Relaxed structures from a DFT study of Cu on Zn's site at the threading mixed (a+c) dislocation in ZnO (P63mc)

They can include metastable forms and reference structures, such as a clean host or a free molecule. Learned potentials proposed many of the starting structures, and made any amorphous part.

The defect in the dipole's cell (CuO336Zn335, charge -1), relaxed in r2SCAN:
672
Lattice="19.4025 -19.5811 2.2742 19.1206 19.5811 -3.3933 0 0 10.4225" pbc="T T T"
O 21.897 9.299 -1.956
O 17.099 12.108 -2.013
O 23.554 12.126 -1.983
O 15.602 14.994 -1.971
O 20.346 12.105 -1.925
Zn 28.374 7.467 -1.768
O 18.893 14.917 -1.824
O 22.133 14.927 -1.812
Zn 13.814 10.296 -1.662
Zn 26.739 10.238 -1.608
O 17.658 17.722 -1.615
O 20.871 17.715 -1.602
Zn 15.41 7.359 -1.509
Zn 15.458 13.083 -1.472
Zn 26.885 4.739 -1.369
Zn 25.161 7.481 -1.423
Zn 17.02 10.217 -1.424
Zn 23.518 10.258 -1.382
Zn 25.186 13.053 -1.396
Zn 18.694 7.42 -1.305
Zn 21.954 7.455 -1.275
Zn 20.279 10.23 -1.325
Zn 18.71 13.021 -1.301
Zn 21.959 13.041 -1.278
Zn 17.243 15.829 -1.192
Cu 32.361 1.619 -1.084
Zn 20.517 4.665 -1.098
Zn 23.74 4.678 -1.142
Zn 20.51 15.827 -1.126
Zn 35.687 0.904 -0.98
Zn 28.835 2.096 -1.045
Zn 25.74 1.91 -0.911
Zn 19.264 18.623 -0.895
Zn 30.755 -0.517 -0.763
Zn 19.356 1.903 -0.814
Zn 22.555 1.899 -0.829
O 32.901 4.79 -0.686
Zn 21.336 -0.892 -0.481
Zn 24.541 -0.891 -0.517
Zn 27.731 -0.838 -0.543
O 8.452 1.939 -0.507
O 11.653 1.884 -0.522
Zn 34.58 3.768 -0.455
O 7.219 4.705 -0.28
Zn 26.592 -3.66 -0.171
Zn 13.009 0.555 -0.205
O 31.7 -4.401 -0.149
O 10.55 4.625 -0.118
O 9.028 7.479 -0.077
Zn 29.885 -3.513 0.005
Zn 3.64 0.915 0.034
Zn 6.844 0.929 0.019
Zn 10.027 0.874 0.009
O 29.934 4.704 0.005
O 10.694 10.322 0.058
Zn 28.39 -6.414 0.151
Zn 17.033 -3.748 0.161
O 12.305 7.389 0.174
O 28.292 7.501 0.196
Zn 5.581 3.731 0.251
Zn 8.832 3.713 0.314
Zn 31.611 3.692 0.285
O 13.867 10.309 0.335
O 13.954 4.407 0.362
Zn 7.362 6.542 0.442
O 26.673 10.281 0.361
Zn 31.619 -6.311 0.457
Zn 12.124 3.572 0.524
O 15.47 7.364 0.491
O 25.127 7.481 0.545
O 15.507 13.113 0.519
O 12.34 -4.743 0.646
O 33.843 -1.733 0.65
O 26.867 4.701 0.595
Zn 10.594 6.471 0.61
Zn 29.97 6.554 0.6
O 17.056 10.232 0.564
O 23.488 10.281 0.591
O 25.129 13.107 0.578
Zn 15.581 -6.591 0.694
O 18.72 7.406 0.682
O 21.953 7.444 0.702
O 20.283 10.243 0.656
O 18.723 13.054 0.683
O 21.936 13.079 0.7
O 10.74 -7.503 0.808
Zn 33.33 -3.632 0.847
O 17.248 4.552 0.785
O 23.75 4.643 0.833
Zn 12.23 9.287 0.797
Zn 28.344 9.349 0.814
O 17.27 15.883 0.799
O 28.94 1.952 0.925
O 20.534 4.622 0.888
Zn 13.823 6.33 0.944
O 20.497 15.879 0.858
O 35.768 0.996 1.004
Zn 13.797 12.209 0.956
Zn 14.044 -3.954 1.054
O 32.56 1.358 1.06
O 25.78 1.848 1.071
Zn 28.529 3.842 1.14
Zn 26.791 6.588 1.08
Zn 15.397 9.272 1.074
Zn 25.13 9.346 1.134
O 19.241 18.683 1.085
O 7.592 -7.478 1.194
Zn 12.42 -6.609 1.229
O 9.296 -4.696 1.221
O 30.624 -0.585 1.181
O 16.166 1.721 1.196
O 19.375 1.83 1.173
O 22.58 1.844 1.155
Zn 17.065 12.109 1.206
Zn 15.56 14.958 1.235
Zn 17.076 6.476 1.261
Zn 23.59 6.536 1.326
Zn 18.656 9.3 1.255
Zn 21.912 9.324 1.279
Zn 20.334 12.105 1.305
Zn 23.567 12.128 1.255
Zn 10.819 -9.362 1.404
O 27.718 -0.932 1.43
Zn 35.489 -0.92 1.393
Zn 15.582 3.628 1.367
Zn 20.35 6.524 1.381
Zn 18.869 14.891 1.398
Zn 22.118 14.906 1.42
O 6.199 -4.641 1.48
O 11.334 -1.956 1.528
O 21.349 -0.964 1.503
O 24.555 -0.96 1.465
Zn 32.525 -0.591 1.522
Zn 25.386 3.738 1.474
O 34.532 3.893 1.503
O 14.931 -1.367 1.572
O 18.128 -1.021 1.571
Zn 18.902 3.727 1.563
Zn 22.169 3.735 1.584
Zn 17.632 17.668 1.609
Zn 20.845 17.677 1.625
Zn 9.252 -6.585 1.712
O 8.167 -1.828 1.667
Zn 10.945 -3.846 1.773
O 23.359 -3.754 1.789
O 26.626 -3.751 1.821
O 4.962 -1.837 1.758
O 12.966 0.583 1.75
Zn 27.448 0.996 1.776
Zn 30.683 1.475 1.756
Zn 34.222 1.97 1.776
O 20.138 -3.761 1.874
Zn 17.824 0.905 1.938
Zn 20.998 0.944 1.904
Zn 24.212 0.949 1.86
O 20.131 -14.896 2.044
O 23.352 -14.885 1.966
O 21.906 -6.546 2.044
O 25.149 -6.536 2.012
O 29.964 -3.659 2.013
O 10.046 0.949 1.981
O 3.671 0.958 2.016
O 6.875 0.98 1.999
O 21.897 -12.117 2.124
O 25.146 -12.096 2.092
O 23.569 -9.326 2.11
O 26.833 -9.298 2.148
O 28.423 -6.473 2.139
O 16.968 -3.882 2.122
Zn 7.821 -3.72 2.098
Zn 29.413 -1.722 2.149
Zn 14.851 0.635 2.12
O 16.982 -14.825 2.24
O 20.341 -9.342 2.222
O 18.694 -6.592 2.24
Zn 4.625 -3.725 2.236
Zn 22.974 -1.851 2.215
Zn 26.179 -1.84 2.203
O 31.373 3.682 2.205
O 5.609 3.778 2.237
Zn 19.822 -18.692 2.344
O 18.689 -12.093 2.297
Zn 19.775 -1.859 2.284
O 8.876 3.778 2.305
Zn 16.591 -1.972 2.387
Zn 13.057 -1.468 2.352
Zn 9.828 -0.978 2.355
Zn 6.583 -0.924 2.437
O 7.387 6.579 2.425
O 17.112 -9.332 2.496
O 31.679 -6.328 2.462
Zn 21.775 -4.645 2.536
Zn 24.997 -4.625 2.501
Zn 3.357 -0.939 2.482
O 12.207 3.673 2.529
Zn 33.018 4.642 2.524
Zn 21.757 -15.883 2.552
O 15.474 -12.078 2.628
Zn 28.294 -4.538 2.611
O 10.637 6.505 2.598
O 29.854 6.517 2.571
Zn 18.565 -15.911 2.669
Zn 23.532 -13.059 2.687
Zn 25.203 -10.232 2.741
Zn 23.542 -7.441 2.685
Zn 26.785 -7.398 2.718
O 15.488 -6.547 2.659
Zn 18.635 -4.695 2.72
Zn 11.729 1.739 2.697
Zn 2.065 1.852 2.738
Zn 5.275 1.881 2.712
Zn 8.487 1.872 2.724
Zn 20.316 -13.084 2.783
Zn 21.981 -10.269 2.784
Zn 28.44 -10.222 2.84
Zn 20.353 -7.472 2.807
O 12.274 9.285 2.793
O 28.261 9.307 2.782
O 13.913 -9.309 2.911
Zn 30.033 -7.346 2.912
O 13.845 -3.67 2.903
O 33.408 -3.579 2.858
Zn 7.234 4.676 2.945
O 13.878 6.326 2.948
Zn 17.139 -13.044 3.03
Zn 18.778 -10.26 2.974
Zn 31.591 -4.393 3.03
O 26.697 6.515 3.049
O 13.854 12.198 2.958
O 12.299 -12.049 3.096
Zn 17.164 -7.474 3.1
O 28.354 3.695 3.108
Zn 10.531 4.583 3.093
Zn 9.005 7.476 3.141
O 15.44 9.249 3.071
O 25.081 9.312 3.104
O 12.329 -6.511 3.197
Zn 15.506 -4.661 3.208
Zn 30.07 4.672 3.235
O 18.673 9.28 3.239
O 17.098 12.11 3.198
O 23.554 12.125 3.228
O 15.6 14.999 3.238
Zn 15.587 -10.256 3.319
O 17.109 6.434 3.251
O 23.538 6.479 3.301
O 21.897 9.299 3.256
Zn 10.654 10.336 3.272
O 20.345 12.107 3.286
O 10.727 -9.285 3.37
O 35.467 -0.858 3.372
O 15.644 3.548 3.374
O 25.29 3.648 3.448
O 20.34 6.479 3.361
Zn 12.24 7.382 3.382
Zn 28.373 7.463 3.436
O 18.89 14.92 3.387
O 22.132 14.929 3.399
Zn 13.97 -13.013 3.47
O 32.418 -0.607 3.504
Zn 13.841 4.406 3.542
Zn 13.814 10.297 3.55
Zn 14.003 -7.474 3.563
O 18.905 3.658 3.553
O 22.124 3.662 3.566
Zn 26.738 10.237 3.602
O 17.648 17.729 3.595
O 20.866 17.718 3.608
O 9.163 -6.506 3.679
O 10.805 -3.706 3.738
O 30.586 1.332 3.724
Zn 15.41 7.359 3.702
Zn 15.458 13.087 3.741
Zn 12.402 -10.229 3.768
O 24.135 0.86 3.841
O 27.345 0.892 3.763
O 34.234 2.092 3.76
Zn 26.899 4.731 3.839
Zn 25.164 7.478 3.787
Zn 17.02 10.218 3.787
Zn 23.519 10.258 3.829
Zn 25.186 13.053 3.814
Zn 12.509 -4.681 3.895
Zn 33.813 -1.853 3.85
O 17.781 0.832 3.915
O 20.947 0.865 3.884
Zn 18.694 7.421 3.906
Zn 21.956 7.454 3.936
Zn 20.279 10.231 3.887
Zn 18.71 13.024 3.91
Zn 21.959 13.042 3.933
Zn 17.212 4.606 3.993
Zn 17.241 15.833 4.02
Zn 10.838 -7.461 4.054
O 7.735 -3.638 4.071
O 29.305 -1.888 4.136
O 14.772 0.581 4.08
Zn 20.519 4.665 4.113
Zn 23.746 4.676 4.068
Zn 20.509 15.828 4.086
O 4.576 -3.664 4.215
O 22.921 -1.923 4.194
O 26.127 -1.921 4.182
Zn 35.725 0.906 4.232
Zn 32.536 1.288 4.173
Zn 28.874 2.089 4.158
O 19.859 -18.639 4.328
O 19.72 -1.933 4.262
O 12.968 -1.326 4.316
O 9.738 -0.885 4.343
Zn 25.751 1.91 4.298
Zn 19.259 18.623 4.318
Zn 7.638 -7.471 4.438
O 16.59 -2.099 4.364
O 6.516 -0.85 4.418
Zn 30.663 -0.544 4.424
Zn 16.152 1.856 4.405
Zn 19.357 1.903 4.398
Zn 22.558 1.899 4.382
O 21.775 -15.834 4.533
Zn 9.33 -4.725 4.468
O 21.714 -4.689 4.511
O 24.964 -4.668 4.484
O 3.313 -0.877 4.462
O 32.898 4.764 4.499
O 18.57 -15.835 4.647
O 28.294 -4.595 4.611
O 23.539 -13.022 4.666
O 25.208 -10.216 4.722
O 23.519 -7.45 4.663
O 26.796 -7.41 4.706
O 18.54 -4.754 4.687
Zn 6.197 -4.664 4.719
Zn 21.334 -0.891 4.731
Zn 24.535 -0.89 4.696
Zn 27.709 -0.842 4.675
O 2.024 1.906 4.718
O 5.237 1.936 4.692
O 8.453 1.939 4.704
O 11.653 1.884 4.689
O 20.306 -13.039 4.758
O 21.961 -10.249 4.758
O 28.471 -10.21 4.83
O 20.295 -7.483 4.776
Zn 11.253 -2.078 4.768
Zn 14.898 -1.295 4.804
Zn 18.114 -0.912 4.793
Zn 34.577 3.745 4.759
O 18.733 -10.246 4.943
O 30.087 -7.355 4.915
Zn 8.129 -1.881 4.897
O 7.219 4.706 4.932
O 17.105 -12.996 4.997
Zn 23.343 -3.684 5.016
Zn 26.589 -3.664 5.04
Zn 4.933 -1.874 4.988
Zn 13.009 0.555 5.006
Zn 18.272 -17.736 5.094
O 17.078 -7.507 5.067
O 31.695 -4.399 5.061
Zn 20.144 -3.679 5.106
O 10.55 4.625 5.094
O 9.028 7.48 5.134
Zn 23.39 -14.915 5.199
Zn 25.139 -6.481 5.243
O 15.351 -4.774 5.162
Zn 29.874 -3.53 5.227
Zn 3.644 0.913 5.246
Zn 6.846 0.928 5.231
Zn 10.027 0.874 5.22
O 29.879 4.755 5.2
Zn 20.193 -14.933 5.281
Zn 25.155 -12.096 5.322
O 15.514 -10.264 5.285
Zn 23.582 -9.297 5.344
Zn 21.919 -6.492 5.28
O 10.694 10.323 5.269
O 13.892 -13.026 5.433
Zn 21.936 -12.121 5.361
Zn 26.819 -9.272 5.374
Zn 28.387 -6.422 5.364
Zn 17.033 -3.747 5.372
O 12.305 7.389 5.385
O 28.27 7.522 5.402
Zn 17.068 -14.893 5.497
Zn 18.761 -12.114 5.54
Zn 20.383 -9.319 5.463
O 13.898 -7.519 5.528
Zn 18.738 -6.539 5.484
Zn 5.582 3.731 5.463
Zn 8.832 3.713 5.526
O 13.867 10.311 5.546
Zn 31.585 3.938 5.591
O 13.954 4.407 5.573
O 26.667 10.29 5.571
O 12.316 -10.265 5.734
Zn 17.185 -9.348 5.739
Zn 31.619 -6.31 5.669
Zn 12.124 3.572 5.736
Zn 7.362 6.542 5.653
O 15.47 7.365 5.702
O 15.508 13.114 5.731
O 33.831 -1.723 5.848
O 26.854 4.709 5.804
Zn 10.594 6.472 5.821
Zn 29.946 6.601 5.815
O 25.12 7.486 5.756
O 17.056 10.233 5.775
O 23.485 10.283 5.802
O 25.127 13.11 5.788
Zn 15.575 -12.135 5.871
Zn 15.581 -6.589 5.905
O 12.34 -4.741 5.858
O 18.719 7.407 5.893
O 21.95 7.445 5.913
O 20.282 10.243 5.867
O 18.724 13.054 5.894
O 21.936 13.08 5.911
O 10.739 -7.5 6.019
O 17.248 4.552 5.996
O 23.745 4.644 6.043
Zn 12.23 9.288 6.008
Zn 28.338 9.366 6.028
O 17.273 15.882 6.01
Zn 33.33 -3.628 6.067
O 32.543 1.385 6.144
O 28.943 1.97 6.13
O 20.532 4.622 6.099
O 20.498 15.88 6.069
Zn 14.004 -9.367 6.155
O 35.72 1.009 6.221
Zn 13.823 6.331 6.155
Zn 13.797 12.212 6.167
Zn 12.409 -12.121 6.344
Zn 14.044 -3.952 6.265
O 25.782 1.85 6.281
Zn 26.782 6.594 6.292
Zn 15.397 9.273 6.285
Zn 25.127 9.349 6.345
O 19.243 18.683 6.297
O 7.591 -7.478 6.405
Zn 12.42 -6.607 6.439
O 9.296 -4.695 6.432
O 30.607 -0.564 6.366
O 16.167 1.721 6.407
O 19.375 1.83 6.384
O 22.582 1.844 6.366
Zn 28.508 3.849 6.356
Zn 17.065 12.11 6.417
Zn 15.56 14.964 6.447
Zn 17.075 6.476 6.472
Zn 23.585 6.536 6.537
Zn 18.655 9.3 6.466
Zn 21.91 9.325 6.49
Zn 20.334 12.105 6.516
Zn 23.566 12.129 6.467
Zn 10.815 -9.359 6.615
O 27.725 -0.928 6.645
Zn 35.475 -0.918 6.604
Zn 15.581 3.628 6.578
Zn 20.348 6.524 6.592
Zn 18.871 14.891 6.609
Zn 22.118 14.907 6.631
O 6.199 -4.641 6.691
O 11.333 -1.955 6.739
O 21.35 -0.964 6.715
O 24.558 -0.96 6.677
Zn 25.379 3.738 6.684
O 34.505 3.87 6.718
O 14.931 -1.368 6.783
O 18.128 -1.022 6.782
Zn 32.496 -0.611 6.75
Zn 18.901 3.726 6.774
Zn 22.166 3.734 6.795
Zn 17.633 17.669 6.821
Zn 20.846 17.678 6.837
Zn 9.25 -6.584 6.923
O 8.166 -1.828 6.878
Zn 10.945 -3.845 6.985
O 23.359 -3.753 7
O 26.627 -3.748 7.032
O 4.96 -1.836 6.969
O 12.966 0.583 6.961
Zn 27.455 1.002 6.981
Zn 30.688 1.486 6.956
O 18.228 -17.674 7.072
O 20.138 -3.761 7.085
Zn 17.824 0.905 7.149
Zn 20.999 0.944 7.115
Zn 24.215 0.95 7.071
Zn 34.158 1.952 7.057
O 23.353 -14.884 7.178
O 25.15 -6.535 7.224
O 29.965 -3.647 7.23
O 10.045 0.949 7.193
O 3.664 0.96 7.228
O 6.872 0.981 7.211
O 20.133 -14.894 7.255
O 21.898 -12.116 7.335
O 25.146 -12.095 7.303
O 23.57 -9.325 7.321
O 21.906 -6.546 7.255
O 16.969 -3.882 7.333
Zn 7.821 -3.719 7.309
Zn 14.851 0.635 7.331
O 20.341 -9.342 7.433
O 26.834 -9.296 7.359
O 28.424 -6.47 7.352
Zn 4.625 -3.724 7.448
Zn 22.977 -1.85 7.427
Zn 26.185 -1.836 7.417
Zn 29.431 -1.701 7.384
O 31.363 3.687 7.441
O 5.606 3.779 7.448
O 16.976 -14.833 7.463
O 18.691 -12.095 7.508
O 18.694 -6.592 7.451
Zn 19.776 -1.859 7.495
O 8.874 3.779 7.517
Zn 19.835 -18.696 7.56
Zn 16.591 -1.972 7.598
Zn 13.056 -1.466 7.563
Zn 9.827 -0.978 7.566
Zn 6.582 -0.924 7.648
O 7.385 6.579 7.637
O 17.114 -9.333 7.707
O 31.679 -6.324 7.673
Zn 21.775 -4.644 7.748
Zn 24.998 -4.623 7.712
Zn 3.354 -0.938 7.693
O 12.206 3.673 7.74
Zn 21.759 -15.882 7.764
O 15.482 -12.079 7.839
Zn 28.295 -4.533 7.822
Zn 33.036 4.642 7.793
O 10.636 6.505 7.81
O 29.853 6.519 7.783
Zn 18.57 -15.908 7.885
Zn 23.533 -13.058 7.899
Zn 23.543 -7.44 7.897
Zn 26.786 -7.396 7.93
O 15.489 -6.547 7.87
Zn 18.636 -4.695 7.931
Zn 11.728 1.739 7.908
Zn 2.054 1.851 7.95
Zn 5.271 1.881 7.923
Zn 8.485 1.872 7.935
Zn 20.319 -13.083 7.996
Zn 21.982 -10.268 7.995
Zn 25.203 -10.231 7.953
Zn 20.353 -7.473 8.018
O 12.273 9.285 8.005
O 28.261 9.308 7.995
Zn 28.44 -10.221 8.052
O 13.917 -9.31 8.121
Zn 30.033 -7.344 8.124
O 13.846 -3.67 8.115
O 33.413 -3.579 8.069
Zn 17.145 -13.049 8.242
Zn 18.779 -10.261 8.186
Zn 31.598 -4.386 8.241
Zn 7.232 4.676 8.156
O 13.878 6.325 8.159
O 13.854 12.196 8.169
O 12.305 -12.053 8.309
Zn 17.165 -7.474 8.312
O 28.343 3.706 8.323
Zn 10.53 4.582 8.304
O 26.696 6.521 8.262
O 15.439 9.249 8.282
O 25.08 9.314 8.315
O 12.331 -6.511 8.408
Zn 15.507 -4.661 8.419
Zn 9.004 7.477 8.352
Zn 15.589 -10.256 8.531
Zn 30.054 4.684 8.476
O 17.108 6.433 8.462
O 23.537 6.48 8.513
O 18.673 9.279 8.451
Zn 10.653 10.337 8.483
O 10.73 -9.285 8.582
O 35.474 -0.861 8.58
O 15.644 3.548 8.585
O 20.34 6.478 8.573
Zn 12.24 7.381 8.593
Zn 13.982 -13.016 8.663
O 32.422 -0.599 8.674
O 25.283 3.649 8.659
Zn 14.004 -7.475 8.774
O 18.904 3.658 8.764
O 22.121 3.661 8.777
Zn 13.84 4.406 8.753
O 9.164 -6.505 8.891
O 10.806 -3.706 8.95
O 30.519 1.32 8.913
Zn 12.407 -10.228 8.979
O 27.326 0.89 8.967
O 34.203 2.098 9.025
Zn 12.51 -4.681 9.106
Zn 33.801 -1.816 9.069
O 17.78 0.831 9.126
O 20.945 0.864 9.095
O 24.129 0.858 9.051
Zn 17.211 4.606 9.205
Zn 10.839 -7.46 9.265
O 7.735 -3.638 9.282
O 14.771 0.581 9.291
O 4.576 -3.662 9.426
O 22.924 -1.923 9.406
O 26.138 -1.917 9.395
O 29.344 -1.855 9.361
O 19.841 -18.635 9.543
O 19.721 -1.934 9.474
O 12.968 -1.326 9.527
O 16.59 -2.1 9.576
O 9.738 -0.885 9.554
O 6.517 -0.85 9.63
Zn 16.152 1.856 9.617
O 21.769 -15.834 9.745
Zn 7.636 -7.465 9.651
Zn 9.33 -4.724 9.68
O 21.715 -4.69 9.723
O 24.967 -4.665 9.696
O 3.314 -0.877 9.673
O 28.3 -4.586 9.821
O 18.56 -15.839 9.861
O 23.537 -13.022 9.877
O 25.208 -10.215 9.934
O 23.52 -7.45 9.874
O 26.799 -7.407 9.918
O 18.54 -4.755 9.899
Zn 6.196 -4.662 9.931
O 2.019 1.906 9.928
O 5.235 1.936 9.903
O 20.302 -13.041 9.971
O 21.96 -10.25 9.97
O 28.471 -10.209 10.041
O 20.295 -7.485 9.987
Zn 11.254 -2.078 9.98
Zn 14.898 -1.295 10.015
Zn 18.114 -0.913 10.004
O 30.086 -7.355 10.126
Zn 8.13 -1.88 10.108
O 17.097 -13.002 10.208
O 18.731 -10.25 10.155
Zn 23.344 -3.684 10.227
Zn 4.934 -1.873 10.199
Zn 18.243 -17.741 10.306
O 17.077 -7.51 10.279
Zn 20.144 -3.68 10.317
Zn 23.386 -14.916 10.41
O 15.352 -4.775 10.373
Zn 20.184 -14.936 10.494
Zn 25.153 -12.096 10.533
O 15.511 -10.269 10.497
Zn 21.919 -6.492 10.491
Zn 25.14 -6.479 10.454
O 13.888 -13.042 10.627
Zn 21.933 -12.122 10.573
Zn 23.581 -9.297 10.555
Zn 26.819 -9.269 10.585
Zn 17.049 -14.902 10.698
Zn 20.381 -9.322 10.674
O 13.898 -7.521 10.739
Zn 18.737 -6.54 10.695
Zn 18.753 -12.119 10.752
O 12.318 -10.272 10.944
Zn 17.183 -9.351 10.95
Zn 15.566 -12.14 11.084
Zn 14.004 -9.369 11.368
Zn 12.417 -12.128 11.556
O 18.209 -17.677 12.282
